First-principles data

Formula	Symmetry	Functional	Result
tetragonal zinc tin diarsenide	P-4m2, #115	r2SCAN+rVV10	field gradient Vzz (Zn) 0.53 ×10²¹ V/m²; field gradient's asymmetry (Zn) 0.00; quadrupole coupling size (Zn) 1.57 MHz; highest NQR line (Zn) 0.470 MHz; field gradient Vzz (Sn) -0.93 ×10²¹ V/m²; field gradient's asymmetry (Sn) 0.00
tetragonal NbZn<sub>2</sub>Ga	P4/mmm, #123	r²SCAN	field gradient Vzz (Nb) -1.54 ×10²¹ V/m²; field gradient's asymmetry (Nb) 0.00; quadrupole coupling size (Nb) 11.9 MHz; highest NQR line (Nb) 1.98 MHz; field gradient Vzz (Zn) 6.28 ×10²¹ V/m²; field gradient's asymmetry (Zn) 0.39
tetragonal Li<sub>2</sub>EuGeS<sub>4</sub>	I-42m, #121	r²SCAN	field gradient Vzz (S) 13.8 ×10²¹ V/m²; field gradient's asymmetry (S) 0.16; quadrupole coupling size (S) 23.1 MHz; highest NQR line (S) 11.6 MHz
cubic Sr<sub>2</sub>InRuO<sub>6</sub>	Fm-3m, #225	r²SCAN	field gradient Vzz (O) 8.49 ×10²¹ V/m²; field gradient's asymmetry (O) 0.02; quadrupole coupling size (O) 5.26 MHz; highest NQR line (O) 1.58 MHz
RbK2PuI8	P-1	r2SCAN+U	field gradient Vzz (Rb) 1.83 ×10²¹ V/m²; field gradient's asymmetry (Rb) 0.83; quadrupole coupling size (Rb) 5.90 MHz; highest NQR line (Rb) 3.27 MHz; field gradient Vzz (K) -0.50 ×10²¹ V/m²; field gradient's asymmetry (K) 0.86
tetragonal LaIrSiN	P4/nmm, #129	r²SCAN	field gradient Vzz (N) -1.38 ×10²¹ V/m²; field gradient's asymmetry (N) 0.00; quadrupole coupling size (N) 0.681 MHz; highest NQR line (N) 0.511 MHz
Rb3CeY2O6	C2/m	r2SCAN+U	field gradient Vzz (Y) 8.26 ×10²¹ V/m²; field gradient's asymmetry (Y) 0.00
monoclinic Yb<sub>2</sub>ScTaO<sub>6</sub>	P2<sub>1</sub>/c, #14	r²SCAN	field gradient Vzz (Sc) -0.91 ×10²¹ V/m²; field gradient's asymmetry (Sc) 0.54; quadrupole coupling size (Sc) 4.83 MHz; highest NQR line (Sc) 1.00 MHz; field gradient Vzz (Ta) -7.42 ×10²¹ V/m²; field gradient's asymmetry (Ta) 0.38
orthorhombic FeNiAl<sub>12</sub>	Amm2, #38	r²SCAN	field gradient Vzz (Fe) 2.07 ×10²¹ V/m²; field gradient's asymmetry (Fe) 0.87; field gradient Vzz (Ni) -0.94 ×10²¹ V/m²; field gradient's asymmetry (Ni) 0.73; quadrupole coupling size (Ni) 3.67 MHz; highest NQR line (Ni) 1.99 MHz
orthorhombic NaBa<sub>3</sub>Sm<sub>3</sub>Si<sub>6</sub>O<sub>20</sub>	Ama2, #40	r²SCAN	field gradient Vzz (Na) -0.76 ×10²¹ V/m²; field gradient's asymmetry (Na) 0.65; quadrupole coupling size (Na) 1.92 MHz; highest NQR line (Na) 1.02 MHz
SrAgScTe2Se	Cmcm	r2SCAN+rVV10	field gradient Vzz (Ag) 0.024 ×10²¹ V/m²; field gradient's asymmetry (Ag) 0.77; field gradient Vzz (Sr) -0.67 ×10²¹ V/m²; field gradient's asymmetry (Sr) 0.95; quadrupole coupling size (Sr) 4.96 MHz; highest NQR line (Sr) 0.762 MHz
rhombohedral La<sub>2</sub>CoGeO<sub>6</sub>	R-3, #148	r2SCAN+U	field gradient Vzz (La) 9.82 ×10²¹ V/m²; field gradient's asymmetry (La) 0.00; quadrupole coupling size (La) 48.9 MHz; highest NQR line (La) 10.5 MHz; field gradient Vzz (Co) 10.2 ×10²¹ V/m²; field gradient's asymmetry (Co) 0.02
orthorhombic Ca<sub>2</sub>CoC<sub>4</sub>	Ibam, #72	r²SCAN	field gradient Vzz (Ca) -2.08 ×10²¹ V/m²; field gradient's asymmetry (Ca) 0.75; quadrupole coupling size (Ca) 2.05 MHz; highest NQR line (Ca) 0.414 MHz; field gradient Vzz (Co) 3.60 ×10²¹ V/m²; field gradient's asymmetry (Co) 0.98
orthorhombic Y<sub>2</sub>ScNiCu<sub>2</sub>Al<sub>3</sub>	Amm2, #38	r²SCAN	field gradient Vzz (Ni) 1.38 ×10²¹ V/m²; field gradient's asymmetry (Ni) 0.18; quadrupole coupling size (Ni) 5.40 MHz; highest NQR line (Ni) 2.72 MHz; field gradient Vzz (Cu) 4.46 ×10²¹ V/m²; field gradient's asymmetry (Cu) 0.27
RbTl2PaTe4	P2/m	r2SCAN+rVV10	field gradient Vzz (Rb) -3.04 ×10²¹ V/m²; field gradient's asymmetry (Rb) 0.36; quadrupole coupling size (Rb) 9.81 MHz; highest NQR line (Rb) 5.01 MHz
orthorhombic BaAg<sub>2</sub>ScSe<sub>4</sub>	I222, #23	r2SCAN+rVV10	field gradient Vzz (Sc) 1.56 ×10²¹ V/m²; field gradient's asymmetry (Sc) 0.42; quadrupole coupling size (Sc) 8.30 MHz; highest NQR line (Sc) 1.75 MHz; field gradient Vzz (Se) 25.2 ×10²¹ V/m²; field gradient's asymmetry (Se) 0.14
TlBiSnCl6	P42nm	r2SCAN+rVV10	field gradient Vzz (Sn) -2.56 ×10²¹ V/m²; field gradient's asymmetry (Sn) 0.30
trigonal BaFeIrO<sub>6</sub>	P312, #149	r2SCAN+U	field gradient Vzz (Ba) -6.49 ×10²¹ V/m²; field gradient's asymmetry (Ba) 0.41; quadrupole coupling size (Ba) 37.0 MHz; highest NQR line (Ba) 19.0 MHz; field gradient Vzz (Fe) 4.56 ×10²¹ V/m²; field gradient's asymmetry (Fe) 0.31
Sr2Rh4Bi3Sb	P-4m2	r²SCAN	field gradient Vzz (Sr) -0.22 ×10²¹ V/m²; field gradient's asymmetry (Sr) 0.21; quadrupole coupling size (Sr) 1.65 MHz; highest NQR line (Sr) 0.274 MHz; field gradient Vzz (Sb) -15.6 ×10²¹ V/m²; field gradient's asymmetry (Sb) 0.00
tetragonal SrPt<sub>2</sub>GaSi	P4/nmm, #129	r²SCAN	field gradient Vzz (Sr) 1.04 ×10²¹ V/m²; field gradient's asymmetry (Sr) 0.00; quadrupole coupling size (Sr) 7.70 MHz; highest NQR line (Sr) 1.28 MHz; field gradient Vzz (Ga) -3.81 ×10²¹ V/m²; field gradient's asymmetry (Ga) 0.00
orthorhombic Ba<sub>2</sub>AgP<sub>3</sub>	Fmmm, #69	r2SCAN+rVV10	field gradient Vzz (Ag) -14.9 ×10²¹ V/m²; field gradient's asymmetry (Ag) 0.83
Nb3NiB7	Cmcm	r²SCAN	field gradient Vzz (Ni) -2.04 ×10²¹ V/m²; field gradient's asymmetry (Ni) 0.33; quadrupole coupling size (Ni) 7.98 MHz; highest NQR line (Ni) 4.06 MHz
La2Ir3PtSn4	P-4m2	r²SCAN	field gradient Vzz (La) 6.86 ×10²¹ V/m²; field gradient's asymmetry (La) 0.21; quadrupole coupling size (La) 34.1 MHz; highest NQR line (La) 7.28 MHz
LiNb8O10	I41/amd	r²SCAN	field gradient Vzz (Li) 0.05 ×10²¹ V/m²; field gradient's asymmetry (Li) 0.00; quadrupole coupling size (Li) 0.049 MHz; highest NQR line (Li) 0.024 MHz
monoclinic Ba<sub>6</sub>As<sub>2</sub>PS	P2<sub>1</sub>/c, #14	r2SCAN+rVV10	field gradient Vzz (S) -1.38 ×10²¹ V/m²; field gradient's asymmetry (S) 0.81; quadrupole coupling size (S) 2.32 MHz; highest NQR line (S) 1.28 MHz
monoclinic Rb<sub>2</sub>LaNpS<sub>4</sub>	P2/m, #10	r2SCAN+rVV10	field gradient Vzz (La) 6.35 ×10²¹ V/m²; field gradient's asymmetry (La) 0.17; quadrupole coupling size (La) 31.7 MHz; highest NQR line (La) 6.76 MHz
Co3NiAlGe3	R3	r²SCAN	field gradient Vzz (Co) -2.82 ×10²¹ V/m²; field gradient's asymmetry (Co) 0.47; quadrupole coupling size (Co) 28.6 MHz; highest NQR line (Co) 5.99 MHz; field gradient Vzz (Ni) -0.37 ×10²¹ V/m²; field gradient's asymmetry (Ni) 0.00
monoclinic Na₃Sr₂US₆	C2/m	r2SCAN+rVV10	field gradient Vzz (Sr) 2.82 ×10²¹ V/m²; field gradient's asymmetry (Sr) 0.20; quadrupole coupling size (Sr) 20.8 MHz; highest NQR line (Sr) 3.45 MHz
monoclinic Sr<sub>3</sub>CuMnO<sub>6</sub>	C2/c, #15	r2SCAN+U	field gradient Vzz (Cu) -9.64 ×10²¹ V/m²; field gradient's asymmetry (Cu) 0.36; quadrupole coupling size (Cu) 51.3 MHz; highest NQR line (Cu) 26.2 MHz; field gradient Vzz (Mn) -3.38 ×10²¹ V/m²; field gradient's asymmetry (Mn) 0.49
monoclinic SnTa<sub>2</sub>Te<sub>4</sub>	P2<sub>1</sub>/c, #14	r2SCAN+rVV10	field gradient Vzz (Sn) -35.7 ×10²¹ V/m²; field gradient's asymmetry (Sn) 0.73
cubic Y<sub>3</sub>Co<sub>6</sub>Al<sub>2</sub>	Im-3m, #229	r²SCAN	field gradient Vzz (Y) 6.15 ×10²¹ V/m²; field gradient's asymmetry (Y) 0.00; field gradient Vzz (Co) -1.71 ×10²¹ V/m²; field gradient's asymmetry (Co) 0.21; quadrupole coupling size (Co) 17.4 MHz; highest NQR line (Co) 3.71 MHz
Ba2LuUO6	Fm-3m	r2SCAN+U	field gradient Vzz (Ba) 0.00 ×10²¹ V/m²; field gradient Vzz (Lu) 0.00 ×10²¹ V/m²; field gradient Vzz (U) 0.00 ×10²¹ V/m²; field gradient Vzz (O) -1.33 ×10²¹ V/m²; field gradient's asymmetry (O) 0.00; quadrupole coupling size (O) 0.824 MHz